Q: What does DFT-HSE06 give for a sheet of Mo4SeS3Te4 (remark: doubtful)?
A: The VBM depth below vacuum is 6.19 eV.

Task: estimate the DFT-PBEsol result for a nanosheet of ordered W0.5Mo0.5SeTe (Pm) (1 layer) (remark: doubtful: it includes the strain energy of another functional's geometry).
Answer: ΔHf -0.40 eV atom⁻¹

Task: estimate the MACE-MPA-0 (machine-learned potential) result for Al substituting for Si in Pd2GeSi (Pmc21) (1 in 8).
Answer: substitution energy E_sub -0.63 eV

Q: What does DFT-PBE give for a thin film exposing the (010) face of ordered Cs0.5Rb0.5AuSe (about 11 Å thick (on the ordered crystal's own axes), with K for the outermost Rb)?
A: The VBM depth below vacuum is 4.09 eV.